First-principles data

transition-state theory on r2SCAN+rVV10 gives the reaction In-O + H2O → In-OH + H-O of one molecule with one In-O bond in vitreous In2O3 (reaction at one typical 2.23 Å bond, where the attacked In has 6 O ligands and the departing O binds 4 In at 101°, 103° and 114° to that bond) (remark: not checked against measurements; a learned potential made the glass; other bonds change too; includes the molecule's move from another atom, where it may react more easily; rough, as the saddle's unstable mode wasn't resolved; no tunnelling or back reaction) a base-10 logarithm of the ZPE-inclusive rate prefactor in s⁻¹ at 25 °C of 12.8, a base-10 logarithm of the ZPE-inclusive rate prefactor in s⁻¹ at 400 °C of 12.7 and a base-10 logarithm of the ZPE-inclusive rate prefactor in s⁻¹ at 900 °C of 12.6.
r²SCAN gives HfO2 in the tetragonal P42/nmc phase (in-plane lattice fixed to the polar phase's (011) plane at -1% biaxial strain, most stable orientation of this phase) (remark: the same calculation in r2SCAN+rVV10 missed its lab check; the tetragonal cell is distorted, and is tetragonal only on average) a direction-averaged clamped-strain static permittivity of 25.6, a static permittivity normal to the film at fixed strain, with its fourfold axis in the film's plane of 25.6, a lowest principal static κ at fixed strain of 18.1, a middle eigenvalue of the static dielectric tensor at fixed strain of 25.6 and a maximum principal static dielectric constant, strain-clamped of 33.0.
r2SCAN ΔSCF on HSE06 geometries predicts that an O atom (bonded to 1 H at 0.96 Å and 2 Hf at 2.05 to 2.25 Å; bonded to the added H; 0.3 Å into the monoclinic HfO2 from the interface) at an O vacancy with added 2 H (charge +2; 0.1 Å into the monoclinic HfO2 from the interface) in a stack of monoclinic HfO2(001) film on an amorphous SiO2 substrate (remark: atoms' shifts narrowly missed their lab check; one small model of the interface) has an O 1s XPS peak shift on the binding-energy scale, measured from the mean position inside the defect-free monoclinic-phase HfO2 of 2.39 eV.
scalar-relativistic r2SCAN predicts that a free pair of neutral antimony and mercury atoms (lowest-lying state found, taken as positive with the positive pole at Hg) has a net electric dipole at a pair distance of 0.4 Å of -0.48 D, a net electric dipole at a pair distance of 0.45 Å of -0.70 D, a net electric dipole at a pair distance of 0.5 Å of -0.75 D, a net electric dipole at a pair distance of 0.6 Å of -0.17 D, a net electric dipole at a pair distance of 0.7 Å of -1.37 D and a net electric dipole at a pair distance of 0.8 Å of 0.59 D.
DD-PBE0 predicts that Cl on O's site in amorphous InGaZnO4 (cooled at 270 K/ps) (mean over sites) (remark: a learned potential made the glass; not checked against measurements; some of its traps are shallow in r2SCAN, and may ionise in a larger cell) has an E_CBM - E(-1/+1) of 0.00 eV.
ωB97M-V/C-PCM//B3LYP-D4 predicts that H3PO4-induced Ge–Cl bond rupture in Ge(OH)3-Cl in aqueous media (associative attack at 1 molar etchant, with 3 more water molecules included explicitly) (remark: this method missed its lab check) has a largest free energy barrier at 25 °C measured from the reactants or any preceding minimum of 26.8 kJ/mol and a log10 of the Eyring rate constant per bond (s⁻¹) at 25 °C and 1 M etchant of 8.1.
PBEsol ΔSCF on r2SCAN+rVV10 geometries predicts that a surface O atom (bonded to Si, and to Hf of the adsorbate; 0.3 Å below the adsorbate-free surface's top heavy atom) beside the adsorbed product of the step O-Hf(OMe)3* + H2S → O-Hf(OMe)2(SH)* + MeOH (earlier: Hf(OMe)4 monomer binds at O-H and loses OMe as MeOH) on α-cristobalite SiO2(101) with 4.9 Q³ silanols/nm² (surface coverage 0.61 nm⁻²) (remark: its lab check passed, but had no case like this; the product may have lower forms) has an O 1s BE (vs. E_vac of the adsorbate-free surface, one-point calibration to experiment) of 536.84 eV and an O 1s relative binding energy (substrate line set to zero) of -1.10 eV.
r2SCAN+rVV10 predicts that MeOH adsorbed on fluorinated anatase TiO2(101), with 5.2 terminal F and 5.2 bridging F per nm² (coverage 0.86 per nm², intact) (remark: not checked against measurements) has an adsorption energy (negative if bound) of -0.61 eV.